Calculated properties

With r2SCAN+U, we obtain for Ba2Fe7O18 (#2) a C11 of 202 GPa, a C12 of 92.1 GPa, a C13 of 75.4 GPa, a C22 of 210 GPa, a C23 of 91.3 GPa and a C33 of 189 GPa. With DFT-r2SCAN, we obtain for Ni2SnTm2 (#127) a C11 of 154 GPa, a C12 of 67.9 GPa, a C13 of 82.0 GPa, a C33 of 125 GPa, a C44 of 50.6 GPa and a C66 of 43.7 GPa. Calculations on LaYS3 (P21/m) with DFT-r2SCAN yield a C46 of -2.9 GPa. Calculations on GaHf4Si (#124) with DFT-r2SCAN yield a C11 of 236 GPa, a C12 of 82.9 GPa, a C13 of 83.6 GPa, a C33 of 257 GPa, a C44 of 112 GPa and a C66 of 84.2 GPa. With r2SCAN+U, we obtain for Li3Fe2(PO4)3 (R-3) a C15 of 4.2 GPa. With DFT-r2SCAN, we obtain for Mg2Pt3In2 (R-3m) a C11 of 203 GPa, a C12 of 115 GPa, a C13 of 74.7 GPa, a C33 of 163 GPa, a C44 of 49.9 GPa and a C14 of -3.9 GPa. With DFT-r2SCAN, we obtain for B2O6ScY (#148) a C15 of -13.2 GPa. With r2SCAN+rVV10, we obtain for Bi5InLa2 (#65) a C11 of 70.0 GPa, a C12 of 49.8 GPa, a C13 of 51.8 GPa, a C22 of 65.5 GPa, a C23 of 53.3 GPa and a C33 of 66.0 GPa. Calculations on Ba2CaIn2P4 (#12) with r2SCAN+rVV10 yield a C44 of 20.2 GPa, a C55 of 24.0 GPa, a C66 of 32.8 GPa, a C15 of -2.0 GPa, a C25 of -1.0 GPa and a C35 of 4.3 GPa. With r2SCAN+rVV10, we obtain for C14H4N4F6 (#2) a C11 of 17.6 GPa, a C12 of 6.1 GPa, a C13 of 13.5 GPa, a C22 of 43.3 GPa, a C23 of 5.2 GPa and a C33 of 19.2 GPa. Calculations on BiO6PtTe (#163) with DFT-r2SCAN yield a C11 of 246 GPa, a C12 of 137 GPa, a C13 of 105 GPa, a C33 of 140 GPa, a C44 of 59.1 GPa and a C15 of 14.4 GPa. Calculations on TaCrP4 (Cm) with DFT-r2SCAN yield a C44 of 122 GPa, a C55 of 113 GPa, a C66 of 98.1 GPa, a C15 of -0.4 GPa, a C25 of 5.2 GPa and a C35 of -0.5 GPa. Calculations on Sc2Te3 (#11) with r2SCAN+rVV10 yield a C44 of 25.9 GPa, a C55 of 23.5 GPa, a C66 of 21.1 GPa, a C15 of -1.9 GPa, a C25 of 2.5 GPa and a C35 of 8.6 GPa. With r2SCAN+rVV10, we obtain for C8H8O4F2 (P-1) a C45 of -2.7 GPa, a C46 of 9.0 GPa and a C56 of -7.2 GPa. Calculations on C16H40CuN14 (#87) with r2SCAN+rVV10 yield a C11 of 17.4 GPa, a C12 of 8.7 GPa, a C13 of 8.6 GPa, a C33 of 18.7 GPa, a C44 of 1.7 GPa and a C66 of 1.7 GPa. With DFT-r2SCAN, we obtain for Co2Ir5Ru2 (#2) a C24 of 1.7 GPa, a C25 of 45.3 GPa, a C26 of 1.3 GPa, a C34 of 7.2 GPa, a C35 of -14.4 GPa and a C36 of -3.3 GPa.